Simulation summary

According to DFT-PBEsol, cubic perovskite BaNbO3 (Pm-3m) has a bulk modulus B0 of 187 GPa.

At the PET-OMat-S (machine-learned potential) level, barium iron copper oxide (Ba4FeCuO6) (C2/m) (remark: without LO-TO splitting) shows a highest phonon wavenumber at q = 0 (without LO–TO splitting) of 633 1/cm.

According to DFT-PBEsol, calcium vanadium oxide (CaV2O6) (C2/m) has a static k value of 11. Experimentally, it has a static permittivity of 10.2 (monoclinic, ceramic, microwave frequency, 95.5% dense).

At the r²SCAN+D3(BJ) level, titanium tin selenide (TiSn3Se8) (P2/m) shows a distance from selenium to the closest atom in its first coordination shell of 2.591 angstrom and a longest Se bond length in the first coordination shell of 2.740 angstrom.